Compound & Symmetry & Case & Method & Remark & Result \\
\hline
Au1 Cs6 In5 Rb2 Tl6 & #167 & temperature: 300, mass of: Au, mass: 35.0 & Boltzmann equation in r²SCAN+rVV10, with Au's mass set to 35 & - & mean phonon Γ/ω at 300 K (r2SCAN BTE, atomic mass of one species altered) 18.22 % \\
Al3 F12 Mg1 N1 O1 & #1 & - & the Bethe-Salpeter equation for an X-ray absorption spectrum (on r²SCAN's bands) & at one of O's 3 sites & X-ray absorption cross section at the first maximum of the oxygen K edge from the Bethe–Salpeter equation 9.12 Mb \\